r²SCAN gives InMo3Te3 (space group P63/m, No. 176) a volume of 26 Å³/atom.